First-principles data

Nb₄Ga₂Cd₃Li₃O₈ (P3̄m1, No. 164) | r2SCAN | ρ: 6.58 g/cm^3 | atomization energy per atom: 5.06 eV atom⁻¹ | DOS at the Fermi level: 0.076 per eV per atom
BeLa₃N₃ (P4/mmm, No. 123) | r2SCAN | ρ: 6.54 g/cm^3 | E_hull (compound itself excluded from the hull): 10 meV atom⁻¹ | atomization energy per atom: 5.61 eV atom⁻¹ | DOS at the Fermi level: 0.29 per eV per atom
CaHg₃Cd₃O₇HCl (C2/m, No. 12) | r²SCAN+rVV10 | ρ: 7.56 g/cm^3 | E_hull (compound itself excluded from the hull): 26 meV atom⁻¹ | atomization energy per atom: 3.25 eV atom⁻¹
Hf4MoGe3 (I4/mcm) | r2SCAN | ρ: 11.93 g/cm^3 | E_hull (compound itself excluded from the hull): 56 meV atom⁻¹ | atomization energy per atom: 5.98 eV atom⁻¹ | DOS at the Fermi level: 0.34 per eV per atom
V₂AlCa₂O₉ (P2₁/m, No. 11) | r²SCAN+U | ρ: 3.36 g/cm^3 | E_hull (compound itself excluded from the hull): 84 meV atom⁻¹
MnSr₂O₃I (P4/nmm, No. 129) | r²SCAN+rVV10 | ρ: 5.30 g/cm^3 | E_hull (compound itself excluded from the hull): 31 meV atom⁻¹ | atomization energy per atom: 5.06 eV atom⁻¹ | DOS at the Fermi level: 0.16 per eV per atom
CoTe₃ (Pnnm, No. 58) | r²SCAN+rVV10 | ρ: 7.62 g/cm^3 | E_hull (compound itself excluded from the hull): 27 meV atom⁻¹ | atomization energy per atom: 3.24 eV atom⁻¹ | DOS at the Fermi level: 0.18 per eV per atom
MnHfP (P6̄2m, No. 189) | r2SCAN | ρ: 10.13 g/cm^3 | atomization energy per atom: 5.33 eV atom⁻¹ | DOS at the Fermi level: 0.426 per eV per atom